Calculated properties

We ran scalar-relativistic r2SCAN on the Cl–Te pair (neutral atoms, isolated) (lowest electronic state found, unrestricted calculation) and found that its S² expectation value at an internuclear distance of 1.2 Å is 0.76, its S² expectation value at an internuclear distance of 1.3 Å is 0.76, its S² expectation value at an internuclear distance of 1.4 Å is 0.76, its S² expectation value at an internuclear distance of 1.5 Å is 0.76, its S² expectation value at an internuclear distance of 1.6 Å is 0.76 and its S² expectation value at an internuclear distance of 1.8 Å is 0.76. We ran scalar-relativistic r2SCAN on the He–Re pair (neutral atoms, isolated) (lowest electronic state found, unrestricted calculation) and found that its S² expectation value at an internuclear distance of 0.1 Å is 3.76, its S² expectation value at an internuclear distance of 0.125 Å is 3.76, its S² expectation value at an internuclear distance of 0.15 Å is 3.76, its S² expectation value at an internuclear distance of 0.2 Å is 3.75, its S² expectation value at an internuclear distance of 0.25 Å is 3.75 and its S² expectation value at an internuclear distance of 0.3 Å is 3.76. We ran scalar-relativistic r2SCAN on the Ni–Ge pair (neutral atoms, isolated) (lowest electronic state found, unrestricted calculation) and found that its S² expectation value at an internuclear distance of 1.2 Å is 2.01, its S² expectation value at an internuclear distance of 1.3 Å is 2.01, its S² expectation value at an internuclear distance of 1.4 Å is 0.00, its S² expectation value at an internuclear distance of 1.5 Å is 0.00, its S² expectation value at an internuclear distance of 1.6 Å is 0.00 and its S² expectation value at an internuclear distance of 1.8 Å is 0.00. We ran scalar-relativistic r2SCAN on the Se–Kr pair (neutral atoms, isolated) (lowest electronic state found, unrestricted calculation) and found that its S² expectation value at an internuclear distance of 0.7 Å is 0.00, its S² expectation value at an internuclear distance of 0.8 Å is 0.00, its S² expectation value at an internuclear distance of 0.9 Å is 0.00, its S² expectation value at an internuclear distance of 1 Å is 0.00, its S² expectation value at an internuclear distance of 1.1 Å is 0.00 and its S² expectation value at an internuclear distance of 1.2 Å is 0.00. When the Zn–Ge pair (neutral atoms, isolated) (lowest electronic state found, unrestricted calculation) is calculated with scalar-relativistic r2SCAN, the S² expectation value at an internuclear distance of 0.6 Å is 0.00, the S² expectation value at an internuclear distance of 0.7 Å is 0.00, the S² expectation value at an internuclear distance of 0.8 Å is 0.00, the S² expectation value at an internuclear distance of 0.9 Å is 2.01, the S² expectation value at an internuclear distance of 1 Å is 2.01 and the S² expectation value at an internuclear distance of 1.1 Å is 2.01. When the Cl–La pair (neutral atoms, isolated) (lowest electronic state found, unrestricted calculation) is calculated with scalar-relativistic r2SCAN, the S² expectation value at an internuclear distance of 1.2 Å is 6.01, the S² expectation value at an internuclear distance of 1.3 Å is 1.01, the S² expectation value at an internuclear distance of 1.4 Å is 2.01, the S² expectation value at an internuclear distance of 1.5 Å is 2.01, the S² expectation value at an internuclear distance of 1.6 Å is 2.00 and the S² expectation value at an internuclear distance of 1.8 Å is 0.00. We ran scalar-relativistic r2SCAN on the K–Sn pair (neutral atoms, isolated) (lowest electronic state found, unrestricted calculation) and found that its S² expectation value at an internuclear distance of 2 Å is 0.76, its S² expectation value at an internuclear distance of 2.2 Å is 3.75, its S² expectation value at an internuclear distance of 2.4 Å is 3.75, its S² expectation value at an internuclear distance of 2.6 Å is 3.75 and its S² expectation value at an internuclear distance of 2.8 Å is 3.75. When an isolated pair of neutral Nb and Pd atoms (lowest electronic state found, spin-unrestricted) is calculated with scalar-relativistic r2SCAN, the S² expectation value at an internuclear distance of 2.2 Å is 3.83. We ran scalar-relativistic r2SCAN on the Na–Os pair (neutral atoms, isolated) (lowest electronic state found, unrestricted calculation) and found that its S² expectation value at an internuclear distance of 2 Å is 3.82, its S² expectation value at an internuclear distance of 2.2 Å is 3.82 and its S² expectation value at an internuclear distance of 2.4 Å is 3.83. When the K–Xe pair (neutral atoms, isolated) (lowest electronic state found, unrestricted calculation) is calculated with scalar-relativistic r2SCAN, the S² expectation value at an internuclear distance of 0.25 Å is 0.81, the S² expectation value at an internuclear distance of 0.3 Å is 3.76, the S² expectation value at an internuclear distance of 0.35 Å is 0.76, the S² expectation value at an internuclear distance of 0.4 Å is 0.75, the S² expectation value at an internuclear distance of 0.45 Å is 0.76 and the S² expectation value at an internuclear distance of 0.5 Å is 0.76. When the Ne–Ba pair (neutral atoms, isolated) (lowest electronic state found, unrestricted calculation) is calculated with scalar-relativistic r2SCAN (remark: the basis may hold a barely bound electron too tightly), the S² expectation value at an internuclear distance of 0.35 Å is 0.01. We ran scalar-relativistic r2SCAN on the Re–Pt pair (neutral atoms, isolated) (lowest electronic state found, unrestricted calculation) and found that its S² expectation value at an internuclear distance of 0.45 Å is 0.75, its S² expectation value at an internuclear distance of 0.5 Å is 3.76, its S² expectation value at an internuclear distance of 0.6 Å is 3.76, its S² expectation value at an internuclear distance of 0.7 Å is 8.76, its S² expectation value at an internuclear distance of 0.8 Å is 8.76 and its S² expectation value at an internuclear distance of 0.9 Å is 8.76. We ran scalar-relativistic r2SCAN on the C–Ag pair (neutral atoms, isolated) (lowest electronic state found, unrestricted calculation) and found that its S² expectation value at an internuclear distance of 0.45 Å is 3.76, its S² expectation value at an internuclear distance of 0.5 Å is 3.76, its S² expectation value at an internuclear distance of 0.6 Å is 0.76, its S² expectation value at an internuclear distance of 0.7 Å is 0.76, its S² expectation value at an internuclear distance of 0.8 Å is 0.76 and its S² expectation value at an internuclear distance of 0.9 Å is 0.76. We ran scalar-relativistic r2SCAN on an isolated pair of neutral Si and P atoms (lowest electronic state found, spin-unrestricted) and found that its S² expectation value at an internuclear distance of 0.125 Å is 0.75, its S² expectation value at an internuclear distance of 0.15 Å is 0.75, its S² expectation value at an internuclear distance of 0.2 Å is 0.75, its S² expectation value at an internuclear distance of 0.25 Å is 0.75, its S² expectation value at an internuclear distance of 0.3 Å is 1.36 and its S² expectation value at an internuclear distance of 0.35 Å is 3.76. We ran scalar-relativistic r2SCAN on the Ni–Nb pair (neutral atoms, isolated) (lowest electronic state found, unrestricted calculation) and found that its S² expectation value at an internuclear distance of 2 Å is 3.93. We ran scalar-relativistic r2SCAN on the Ne–Mg pair (neutral atoms, isolated) (lowest electronic state found, unrestricted calculation) and found that its S² expectation value at an internuclear distance of 2.4 Å is 0.00, its S² expectation value at an internuclear distance of 2.6 Å is 0.00, its S² expectation value at an internuclear distance of 2.8 Å is 0.00, its S² expectation value at an internuclear distance of 3 Å is 0.00 and its S² expectation value at an internuclear distance of 3.25 Å is 0.00. We ran scalar-relativistic r2SCAN on the Ni–Cu pair (neutral atoms, isolated) (lowest electronic state found, unrestricted calculation) and found that its S² expectation value at an internuclear distance of 0.6 Å is 0.76, its S² expectation value at an internuclear distance of 0.7 Å is 0.76, its S² expectation value at an internuclear distance of 0.8 Å is 8.75, its S² expectation value at an internuclear distance of 0.9 Å is 3.79, its S² expectation value at an internuclear distance of 1 Å is 1.04 and its S² expectation value at an internuclear distance of 1.1 Å is 0.77. We ran scalar-relativistic r2SCAN on the Al–V pair (neutral atoms, isolated) (lowest electronic state found, unrestricted calculation) and found that its S² expectation value at an internuclear distance of 0.45 Å is 2.01, its S² expectation value at an internuclear distance of 0.5 Å is 2.01, its S² expectation value at an internuclear distance of 0.6 Å is 2.01, its S² expectation value at an internuclear distance of 0.7 Å is 2.01, its S² expectation value at an internuclear distance of 0.8 Å is 6.04 and its S² expectation value at an internuclear distance of 0.9 Å is 6.04. When an isolated pair of neutral Zn and Ag atoms (lowest electronic state found, spin-unrestricted) is calculated with scalar-relativistic r2SCAN, the S² expectation value at an internuclear distance of 0.3 Å is 0.75, the S² expectation value at an internuclear distance of 0.35 Å is 0.75, the S² expectation value at an internuclear distance of 0.4 Å is 0.75, the S² expectation value at an internuclear distance of 0.45 Å is 0.77, the S² expectation value at an internuclear distance of 0.5 Å is 3.76 and the S² expectation value at an internuclear distance of 0.6 Å is 0.76. We ran scalar-relativistic r2SCAN on an isolated pair of neutral Be and Hg atoms (lowest electronic state found, spin-unrestricted) and found that its S² expectation value at an internuclear distance of 0.45 Å is 2.01, its S² expectation value at an internuclear distance of 0.5 Å is 2.01, its S² expectation value at an internuclear distance of 0.6 Å is 2.02, its S² expectation value at an internuclear distance of 0.7 Å is 2.11, its S² expectation value at an internuclear distance of 0.8 Å is 2.01 and its S² expectation value at an internuclear distance of 0.9 Å is 2.01. We ran scalar-relativistic r2SCAN on the Li–W pair (neutral atoms, isolated) (lowest electronic state found, unrestricted calculation) and found that its S² expectation value at an internuclear distance of 1.5 Å is 0.88, its S² expectation value at an internuclear distance of 1.6 Å is 8.82, its S² expectation value at an internuclear distance of 1.8 Å is 8.82, its S² expectation value at an internuclear distance of 2 Å is 8.82 and its S² expectation value at an internuclear distance of 2.2 Å is 8.82. We ran scalar-relativistic r2SCAN on the H–Se pair (neutral atoms, isolated) (lowest electronic state found, unrestricted calculation) and found that its S² expectation value at an internuclear distance of 0.05 Å is 0.75, its S² expectation value at an internuclear distance of 0.07 Å is 0.75, its S² expectation value at an internuclear distance of 0.1 Å is 0.75, its S² expectation value at an internuclear distance of 0.125 Å is 0.75, its S² expectation value at an internuclear distance of 0.15 Å is 0.75 and its S² expectation value at an internuclear distance of 0.2 Å is 0.75. We ran scalar-relativistic r2SCAN on a system of two uncharged F atoms in free space (lowest electronic state found, unrestricted calculation) and found that its S² expectation value at an internuclear distance of 0.07 Å is 0.00, its S² expectation value at an internuclear distance of 0.1 Å is 0.00, its S² expectation value at an internuclear distance of 0.125 Å is 0.00, its S² expectation value at an internuclear distance of 0.15 Å is 0.00, its S² expectation value at an internuclear distance of 0.2 Å is 2.02 and its S² expectation value at an internuclear distance of 0.25 Å is 2.02. When an isolated pair of neutral La and Lu atoms (lowest electronic state found, spin-unrestricted) is calculated with scalar-relativistic r2SCAN, the S² expectation value at an internuclear distance of 0.4 Å is 0.00, the S² expectation value at an internuclear distance of 0.45 Å is 0.00, the S² expectation value at an internuclear distance of 0.5 Å is 2.00, the S² expectation value at an internuclear distance of 0.6 Å is 1.00, the S² expectation value at an internuclear distance of 0.7 Å is 1.00 and the S² expectation value at an internuclear distance of 0.8 Å is 2.01.